compound & method & remark & result \\
\hline
ZrSe$_3$/In2Se3-tet van der Waals heterostructure & r²SCAN+rVV10 with HSE06 band edges & this method failed a lab check: barrier for holes & valence band offset E$_v$(bottom layer) − E$_v$(top layer) 0.282 eV \\
P42/n Nb3Si(100) on Fd-3m LaNi2(100) & r²SCAN+rVV10 & - & ideal work of separation (W$_{sep}$) 3.67 J m-2; minimum atom–atom distance between film and substrate 2.36 angstrom \\